| Formula | Space group | System | Method | Remark | CBM effective mass [mₑ] | lab value |
|---|---|---|---|---|---|---|
| PdGa2Br4Cl2 | I4/mmm | - | r²SCAN | - | 0.41 | - |
| SiO2 (silicon dioxide) | P1 | +2% uniaxial strain along [100], other dimensions held | GGA-PBEsol | doubtful: it relaxed to a cell whose proportions differ from the given one's by over 8% | 0.59 | SiO2 (amorphous): electron mass = 0.5 m_e (film, tunnelling effective mass, thermally grown thin oxide, Fowler-Nordheim tunnelling) |
| Ga2BN3 | Imm2 | at 10 GPa | revTPSS | - | 0.28 | - |
| Sr2BiTaO6 | Amm2 | on the lattice of Ba2BiTaO6 | GGA-PBEsol | - | 0.67 | - |
| AgCuAl2S4 | I-42m | +1.5% biaxial strain in the (001) plane | GGA-PBEsol | - | 0.21 | - |
| BaLaNO | R3m | -1.6% biaxial strain in the (0001) plane | GGA-PBEsol | - | 0.71 | - |
| LiCd2GaS4 | I-4 | +4.5% biaxial strain in the (001) plane | mBEEF | - | 0.25 | - |
| BaSnScNbO6 | R3m | - | revTPSS | - | 0.93 | - |
| Cu2HgTiS4 | I-42m | +1.5% uniaxial strain along [100] | r²SCAN | - | 0.66 | - |
| H2CdF4 | C2/m | at 7.5 GPa | optB88-vdW | - | 0.48 | - |
| rhombohedral lanthanum gallium oxide | R-3c | +3.6% shear strain between [0001] and [1-100] | WC | - | 0.49 | - |
| Na2MgBr2Cl2 | I4/mmm | - | r2SCAN+SOC | - | 0.36 | - |
| RbCsAg2Te2 | P-3m1 | - | r²SCAN | - | 0.11 | - |
| Ba2Bi2O5 | Ima2 | - | mTASK | - | 0.78 | - |
| Al5PAs3Sb | Imm2 | on the lattice of Ga5PAs3Sb | GGA-PBEsol | doubtful | 0.34 | - |
| LaLuSe3 | Pnma | - | GGA-PBEsol | doubtful | 0.90 | - |